First-principles data

With r²SCAN+rVV10, we obtain for CdTe (space group P6422) a frequency of the softest optical mode at the Brillouin-zone center of 10 cm-1 and a max. Gamma-point phonon frequency (incl. LO/TO splitting) of 168 cm-1.

Calculations on Pb2Se3Sr (space group P-3m1) with r²SCAN+rVV10 yield a frequency of the softest optical mode at the Brillouin-zone center of 44 cm-1 and a max. Gamma-point phonon frequency (incl. LO/TO splitting) of 192 cm-1.

With r²SCAN+rVV10, we obtain for TlPbCl3 (space group R3c) a frequency of the softest optical mode at the Brillouin-zone center of 36 cm-1, a max. Gamma-point phonon frequency (incl. LO/TO splitting) of 247 cm-1 and an average frequency of the IR-active modes of 81 cm-1.

Calculations on Ba4OP2 (space group I4mm) with r²SCAN+rVV10 yield a frequency of the softest optical mode at the Brillouin-zone center of 20 cm-1, a max. Gamma-point phonon frequency (incl. LO/TO splitting) of 323 cm-1 and an average frequency of the IR-active modes of 25 cm-1.

Calculations on LaHI2 (space group P63/mmc) with r²SCAN+D4 yield a frequency of the softest optical mode at the Brillouin-zone center of 14 cm-1 and a max. Gamma-point phonon frequency (incl. LO/TO splitting) of 954 cm-1.

With r²SCAN, we obtain for AgAl (space group P213) a frequency of the softest optical mode at the Brillouin-zone center of 56 cm-1 and a frequency of the highest optical mode at q = 0 neglecting LO–TO splitting of 280 cm-1.

Calculations on Cs2Hf2KS10Sc3 (space group Cm) with r²SCAN+rVV10 yield a frequency of the softest optical mode at the Brillouin-zone center of 19 cm-1 and a max. Gamma-point phonon frequency (incl. LO/TO splitting) of 370 cm-1.

Calculations on demicheleite-(Cl) (bismuth sulfide chloride) (space group Pnma) with r²SCAN+rVV10 yield a frequency of the softest optical mode at the Brillouin-zone center of 27 cm-1, a max. Gamma-point phonon frequency (incl. LO/TO splitting) of 310 cm-1 and an average frequency of the IR-active modes of 73 cm-1.

With r²SCAN+rVV10, we obtain for Be2F8K2Sr (space group R-3m) a frequency of the softest optical mode at the Brillouin-zone center of -63 cm-1 and a max. Gamma-point phonon frequency (incl. LO/TO splitting) of 917 cm-1.

With r²SCAN+rVV10, we obtain for CdSn2Br6 (space group C2/m) a frequency of the softest optical mode at the Brillouin-zone center of 27 cm-1, a max. Gamma-point phonon frequency (incl. LO/TO splitting) of 179 cm-1 and an average frequency of the IR-active modes of 42 cm-1.

Calculations on Ge2P2S6 (space group P21/c) with r²SCAN+D4 yield a frequency of the softest optical mode at the Brillouin-zone center of 55 cm-1, a max. Gamma-point phonon frequency (incl. LO/TO splitting) of 616 cm-1 and a smallest principal static dielectric constant of 7.45.

Calculations on Br6HgSn2 (space group C2/m) with r²SCAN+rVV10 yield a frequency of the softest optical mode at the Brillouin-zone center of 24 cm-1, a max. Gamma-point phonon frequency (incl. LO/TO splitting) of 179 cm-1 and an average frequency of the IR-active modes of 40 cm-1.